{"formula": "α-quartz SiO₂", "case": "Ge–C defect pair (Ge_Si–C_Si), net magnetization 1 μB (q = -1), 0 μB (q = -2)", "xc": "HSE06", "remark": "one charge is never the lowest (negative U); the same atoms are lower as another defect; such barriers missed their lab check, and real ones can be far lower", "classical capture barrier from the configuration-coordinate curves (electron capture at charge -1) [eV]": 0.02, "Marcus capture barrier (electron capture at charge -1) [eV]": 0.02}